formula, method, remark, density [g/cm³], Young's modulus [GPa], mean coordination of the cations, mean bond length [Å], formation energy [eV/atom]
amorphous Sn49Ga29In22 oxide, r²SCAN+rVV10, a learned potential made the glass, 6.295, 124, 5.46, 2.047, -1.82